Simulation summary

According to DFT-r2SCAN, a free-standing 1.08 nm thick (100) film of PtAl2 (Fm-3m) (7 atomic layers, both faces Al-terminated, 300 K, current along [011]) (remark: not checked against measurements) has a ballistic conductance per width (Fermi level shifted by -0.2 eV) of 10.4 G₀/nm, a ballistic conductance per width (Fermi level shifted by -0.1 eV) of 10.5 G₀/nm, a ballistic conductance per width (Fermi level shifted by +0.1 eV) of 8.50 G₀/nm and a ballistic conductance per width (Fermi level shifted by +0.2 eV) of 8.89 G₀/nm.
At the r²SCAN+rVV10 level, a slab model of the orthorhombic Pca21 HfO2 (111) surface (free-standing, 2 cation layers) (polar axis c, with 4 × (O replaced by 2 F) on each face per 45 Å² cell) (remark: not checked against measurements; it may have no barrier to the lower form; only metastable) shows a mean bond length in cation layer 1 (counted from the polarization's positive face) of 2.095 Å and a mean bond length in cation layer 2 (counted from the polarization's positive face) of 2.079 Å.
According to RPBE//rev-vdW-DF2, splitting of CHCHCCHCHC* into co-products CHCCHCHC* and CH* on the (111) face of platinum has an activation barrier from the adsorbed reactant of 1.12 eV.
According to LAK with a full core hole on r²SCAN geometries, an O atom (neighbours Ga at 1.84 Å (which has 4 O), Ga at 1.86 Å (4 O), In at 2.12 Å (6 O)) in amorphous indium gallium zinc oxide with an atomic ratio of In:Ga:Zn = 4:2:3 (defect-free, quenched sample 5, 1 eV broadening, energy scale calibrated to ZnO's measured peak) (remark: not checked against measurements; a learned potential made the glass) has a peak cross-section of the O K-edge absorption (1st of 2 peaks) of 0.73 Mb and a peak cross-section of the O K-edge absorption (2nd of 2 peaks) of 1.03 Mb.
According to HSE06-D3(BJ)//r²SCAN+rVV10, the reaction Sn-O-H* + Ti(OMe)4 → Sn-O-Ti(OMe)3* + MeOH (next cycle's ligand exchange; following O-H* + SnCl4 → O-SnCl3* + HCl and then O-SnCl3* + H2O → O-SnCl2(OH)* + HCl and then O-SnCl2(OH)* + H2O → O-SnCl(OH)2* + HCl and then O-SnCl(OH)2* + H2O → O-Sn(OH)3* + HCl; the grafted Sn is bonded to one O and one OH of the surface) on α-cristobalite SiO2(101) at a hydroxyl coverage of 4.9 nm⁻² (one OH per silanol Si) (1.63 nm² cell) (remark: other bonds change too; the starting surface has a lower form) has a theoretical gap of the thin slab with its surface states (at the transition state) of 5.70 eV, a theoretical gap of the thin slab with its surface states (after the step, with any gaseous product gone) of 5.18 eV, a highest occupied level of the slab (after the step, with any gaseous product gone, relative to vacuum) of -7.85 eV and a lowest unoccupied level of the slab (after the step, with any gaseous product gone, relative to vacuum) of -2.67 eV.
At the r²SCAN+rVV10 level, Ti_3 cluster on monolayer MoS2 (lowest form found, unreacted with the surface) (remark: this method missed its lab check; the intact adatom is only metastable; rests on an intact structure that is metastable against reacting with the surface) shows a binding energy per atom against isolated adatoms (positive if bound) of 1.11 eV and an energy to detach one atom as an isolated adatom of 2.40 eV.
According to r²SCAN+rVV10, the band of the umbrella of CH3 bonded to Al and Mo (one mode per cell) at the reacting site after the step AlMe3 → AlMe2* + Me* on clean (110) surface of molybdenum (1.1 nm² cell) (remark: not checked against measurements; the product may have lower forms) has an infrared intensity (per cell, field normal to the surface) of 0.0 km/mol.
According to DFT-HSE06, gold replacing indium in bixbyite In2O3 (charge +1, spin 1/2, on the In site with 6 O at a mean 2.18 Å, about Ci symmetry, nucleus: In with 6 O at 2.13 to 2.23 Å, 3.87 Å from the atom with the most spin, mean of 2 alike) (remark: this charge is never the stable one; the sign means little, as η is near 1) has a quadrupole coupling eQVzz/h of ¹¹⁵In of -108 MHz and a field-gradient asymmetry η of 0.94.
At the DD-PBE0 on HSE06 geometries level, calcium replacing aluminum next to interstitial copper in corundum (Al2O3) (charge +2, spin 1, about C1 symmetry, nucleus: O with 4 Al at 1.90 to 2.13 Å and 1 Cu at 1.92 Å, 1.92 Å from the atom with the most spin) (remark: the sign means little, as η is near 1) shows a quadrupole coupling eQVzz/h of ¹⁷O of -3.43 MHz.
At the r²SCAN+rVV10 level, a top Zr atom (originally bonded to 6 F; already out on the surface, 6.4 Å from its lattice site) carrying 3 SCH3 (the surface has 3 F fewer) on fluorinated monoclinic ZrO2(-111), with 18.0 F per nm² (in a rebuilt form of the surface, 1.33 nm² cell) (remark: a state may be metastable; includes a rearrangement of the surface; the surface has many rebuilt forms, and lower ones may exist; the surface is metastable, as it has a lower form) shows a Bader charge of the Zr atom of 2.45 e, a total Bader charge of the ligands of -1.33 e, an outward displacement of the Zr atom of -0.17 Å, a length of the Zr atom's shortest bond to the surface of 2.22 Å and a number of the Zr atom's remaining bonds to the surface of 2.
At the DFT-HSE06 level, the near-interfacial C_Si defect with H incorporated in HfO2-on-Si(001) (3.2 Å into the Si from interface 1, the upper (001) face of Si against HfO2) (remark: one site in one model; the passivant doesn't stay bonded at the defect; its depth differs with its charge; not checked against measurements) shows a binding energy (positive if bound) relative to interstitial H 7.9 Å into the Si (Fermi level at the VBM of Si) of 1.97 eV and a binding energy (positive if bound) relative to interstitial H 7.9 Å into the Si (Fermi level at mid-gap of Si) of 1.97 eV.
At the ωB97M-V/SMD//B3LYP-D4 level, the wet-etch step in which aqueous HF2⁻ breaks the Si-O bond of the SiO2 cluster model Si(OSiH3)(OH)2-OSiH3 (1 further explicit water, etchant at 1 mol/L, associative path) (remark: this method missed its lab check; with so few waters the separated reactants lie too high, so the etchant seems too reactive) shows an electronic energy of the reactant complex relative to the separated reactants of -49.8 kJ/mol, an electronic energy of the first transition state relative to the separated reactants (Si-F forms) of -27.7 kJ/mol, an electronic energy of the intermediate relative to the separated reactants (adduct) of -45.0 kJ/mol, an electronic energy of the second transition state relative to the separated reactants (Si-O breaks and H transfer) of -32.0 kJ/mol and an electronic energy of the product complex relative to the separated reactants of -59.3 kJ/mol.
According to r²SCAN ΔSCF, an O atom (neighbours Ga at 1.79 Å (which has 4 O), Ga at 1.88 Å (5 O), Ga at 2.21 Å (5 O); 3.57 Å from the defect) at an O vacancy (charge +2; the missing O was bonded to 1 In, 2 Ga and 1 Zn; nearest metals In at 2.4 Å, Ga at 2.5 Å, Zn at 2.7 Å, Ga at 2.8 Å and Zn at 3.2 Å) in amorphous In-Ga-Zn oxide (In:Ga:Zn = 1:4:1) (remark: not checked against measurements; a learned potential made the glass; includes a lasting rearrangement of the glass; without the cell's charged background, about 0.2 eV higher per unit of positive charge) has a core-level O 1s binding-energy shift (relative to its element's mean in the defect-free film) of -0.43 eV.
At the PBEsol on r²SCAN geometries level, a struck O lattice atom in InGaZnO4 (layered, Ga/Zn-ordered structure, axes b < a < c, bonded to 2 Ga and 2 Zn, 182-atom cell at 0 K, kicked about 3° off [-100], 58° from pointing at a bonded neighbour, on a line that passes 0.5 Å from the Ga atom 3.9 Å ahead, one trajectory after a recoil of 24.8 eV) (remark: not checked against measurements) shows an energy stored in the relaxed damage of 4.76 eV.
At the RPBE level, lattice diffusion of Al in Cu (remark: the same calculation in r2SCAN missed its lab check) shows an energy of the pair of substitutional Al and a vacancy on Cu sites above the most stable state of Al there of 0.99 eV.
According to PW6B95-D3(BJ)//ωB97X-D3(BJ), the reactant complex of the gas-phase ligand exchange Rh(acac)(cod) + AlH(CH3)2 → RhH(cod) + Al(acac)(CH3)2 (singlet; acac: acetylacetonate, cod: 1,5-cyclooctadiene) (remark: not checked against measurements) has an enthalpy at 298 K relative to the separated reactants of -83.2 kJ/mol.
According to rev-vdW-DF2, Co(CH2CHCH2)(CO)3 adsorbed on the H-precovered (15.4 nm⁻²), Co/Si-terminated CoSi(100) surface (1.56 nm² cell) (remark: an adsorbed state may be short-lived) has a shortest bond from adsorbate Co to surface Si of 2.36 Å, a shortest bond from adsorbate Co to surface Co of 2.61 Å, a shortest bond from adsorbate C to surface Co of 1.87 Å, a longest Co-C bond length within the adsorbate of 2.22 Å, a longest C-C bond length within the adsorbate of 1.51 Å and a longest C-O bond length within the adsorbate of 1.18 Å.
At the DFT-r2SCAN level, Ru (Fm-3m, cubic) (under a constant hydrostatic pressure of 4 GPa, in shear on (111) along [11-2], other stresses relaxed, stress and strain counted from the hydrostatic state) shows a strain enthalpy (at 1.4% shear strain) of 1.3 meV/atom, a strain enthalpy (at 3.5% shear strain) of 7.9 meV/atom and a strain enthalpy (at 7% shear strain) of 31.6 meV/atom.
At the DFT-r2SCAN level, a Zn atom (bonded to 4 O; 2.44 Å from the defect) at interstitial H (charge +1; as a hydroxyl; nearest metals Zn at 2.4 Å, In at 2.5 Å, Zn at 2.6 Å, Ga at 2.8 Å and Zn at 3.5 Å) in amorphous indium gallium zinc oxide with an atomic ratio of In:Ga:Zn = 1:3:2 (remark: such values missed their lab check; a learned potential made the glass) shows a quadrupole coupling C_Q of ⁶⁷Zn of 17.1 MHz and a field-gradient asymmetry η of 0.55.
At the DFT-r2SCAN level, an O atom (bonded to 1 Ga and 2 Zn; 1.67 Å from the defect) at interstitial H (charge +1; as a hydroxyl; nearest metals Zn at 2.5 Å, Ga at 2.5 Å, Zn at 2.5 Å, Zn at 2.6 Å and Zn at 2.7 Å) in amorphous gallium-zinc oxide (1:5 Ga:Zn) (remark: not checked against measurements; a learned potential made the glass; without the cell's charged background, about 0.2 eV higher per unit of positive charge; with the core hole its sign may differ) shows an initial-state O 1s binding-energy shift (relative to its element's mean in the defect-free film) of -0.29 eV and an initial-state O 1s binding-energy shift (relative to the same atom without the defect) of 0.12 eV.
According to ωB97M-V/SMD//B3LYP-D4, the third intermediate in the aqueous cleavage of the Si-N bond of Si(NH2)2(OH)-NHSiH3 (a cluster model of silicon nitride) by water (6 further explicit waters, in pure water, associative path; at this point: adduct) has a Si-N Wiberg bond order (bond to the leaving group) of 0.75, an intrinsic atomic orbital charge on the central Si of 1.76 e and an intrinsic atomic orbital charge on the leaving N of -1.18 e.
At the r²SCAN on r²SCAN+rVV10 geometries level, one Ar atom in GeO2 in the amorphous state (remark: not checked against measurements; a learned potential made the glass) shows a barrier to permeation (highest point of the easiest path through the glass, relative to the free gas, median over 5 cells) of 1.18 eV and a barrier to diffusion (highest point of the easiest path through the glass, relative to the lowest site, median over 5 cells) of 1.26 eV.
At the DFT-HSE06 level, substitutional gallium next to substitutional platinum in Si (charge 0, spin 1/2, about Cs symmetry, nucleus: Si with 3 Si at 2.34 to 2.36 Å and 1 Pt at 2.35 Å, 2.35 Å from the atom with the most spin) (remark: the isotropic part lacks core polarization) shows an isotropic ²⁹Si hyperfine coupling a of -83.3 MHz and an axial ²⁹Si hyperfine coupling b (A∥ = a + 2b) of -25.7 MHz.
According to HSE06 on r²SCAN geometries, a Ga atom (neighbours O at 1.89, 1.92, 2.09 and 2.09 Å; nearest metal Ga at 3.05 Å; 1.76 Å from the defect) with the most spin in its sphere at an O vacancy with one H 2.5 Å away (charge 0; as H on metal; the missing O was bonded to 3 Ga; the metals nearest to the vacant site are Ga at 1.8 Å, Ga at 1.8 Å, Ga at 2.5 Å, Ga at 3.1 Å and Ga at 3.4 Å) in Ga2O3 in the amorphous state (remark: not checked against measurements; a learned potential made the glass; this method's Ga and In couplings were 30 to 70% too small in two measured radicals; the isotropic part lacks core polarization; this form is never the stable one in HSE06) has an isotropic ⁶⁹Ga hyperfine coupling of 2735 MHz, a principal ⁶⁹Ga hyperfine value (smallest in size) of 2673 MHz, a principal ⁶⁹Ga hyperfine value (middle in size) of 2675 MHz and a principal ⁶⁹Ga hyperfine value (largest in size) of 2857 MHz.
According to harmonic transition-state theory on rev-vdW-DF2, the reaction Ni(PF3)4* → Ni(PF3)3* + PF3* on Al/Ni-terminated NiAl(110) precovered with 12.2 Al per nm² (1.64 nm² cell) (remark: this method missed its lab check on clean surfaces' barriers; may be too fast, as any rise to the separated fragments isn't counted) has a log10 of the reaction probability per collision from the gas (300 °C) of -8.9.
At the binary-encounter-Bethe (BEB) theory on G0W0 levels//ωB97X-D3(BJ) level, gaseous NiCl2(NCMe) (name: (acetonitrile)dichloronickel) (remark: not checked against measurements) shows a peak total electron-impact ionization cross section of 16.1 Å² and an electron energy at the peak of the ionization cross section of 82 eV.
At the HSE06-D3(BJ)//r²SCAN+rVV10 level, the reaction Ge-H* + Zr(NMe2)4 → Ge-Zr(NMe2)3* + HNMe2 (ligand exchange on a hydrogen-ended surface) on Ge(100)-(2×1) with H-Ge-Ge-H surface dimers (1.28 nm² cell) (remark: not checked against measurements) shows an activation barrier (from the adsorbed state) of 0.32 eV, a transition-state energy (relative to the separated reactants) of -0.56 eV, a reverse barrier (from the adsorbed products) of 0.67 eV and an overall barrier (largest rise from any state to a later one, desorption included) of 0.42 eV.
At the HSE06 on r²SCAN geometries level, an O atom (bonded to 1 In, 2 Ga and 1 Zn at 1.89 to 2.16 Å) in amorphous indium gallium zinc oxide with an atomic ratio of In:Ga:Zn = 1:2:1 (defect-free, quenched sample 7) (remark: such values missed their lab check; a learned potential made the glass) shows a quadrupole coupling C_Q of ¹⁷O of 2.50 MHz.
According to RPBE, Co (P6_3/mmc, hexagonal) (in uniaxial strain normal to (0001), lateral lattice held) has a true tensile stress (at 1.2% tensile strain) of 4.23 GPa, a true tensile stress (at 3% tensile strain) of 9.79 GPa, a true tensile stress (at 6% tensile strain) of 17.2 GPa and a true tensile stress (at 9% tensile strain) of 22.9 GPa.
At the collision-limit rate theory on ωB97M-V//ωB97X-D3(BJ) level, the gas-phase formation of Al(NH2)2F and HF from Al(NH2)F2 and NH3 by protonolysis (remark: this method missed its lab check on rates; no saddle was found, and the real rate may be far lower; the pair may be trapped as a complex) shows a log10 of an upper bound on the rate constant in cm³ molecule⁻¹ s⁻¹ (100 °C, high-pressure limit) of -22.0, a log10 of an upper bound on the rate constant in cm³ molecule⁻¹ s⁻¹ (200 °C, high-pressure limit) of -19.3, a log10 of an upper bound on the rate constant in cm³ molecule⁻¹ s⁻¹ (300 °C, high-pressure limit) of -17.4 and a log10 of an upper bound on the rate constant in cm³ molecule⁻¹ s⁻¹ (400 °C, high-pressure limit) of -16.1.
At the binary-encounter-Bethe (BEB) theory on G0W0 levels//ωB97X-D3(BJ) level, gaseous AlMe(hfac) (name: (hexafluoroacetylacetonato)(methyl)aluminium) (remark: not checked against measurements) shows a total electron-impact ionization cross section at 8 eV of 0.0346 Å², a total electron-impact ionization cross section at 10 eV of 0.220 Å², a total electron-impact ionization cross section at 12 eV of 0.520 Å², a total electron-impact ionization cross section at 15 eV of 1.49 Å², a total electron-impact ionization cross section at 20 eV of 5.24 Å² and a total electron-impact ionization cross section at 30 eV of 12.6 Å².
At the DFT-r2SCAN level, barium replacing aluminum in YAG (Y3Al5O12) (Ia-3d, cubic) (on the 24d site with 4 O neighbours at a mean 1.77 Å) (remark: this charge state isn't settled) shows a Bader charge of the Ba atom (defect charge +3) of 1.53 e, a Bader charge of the Ba atom (defect charge +1) of 1.48 e and a Bader charge of the Ba atom (defect charge -1) of 1.44 e.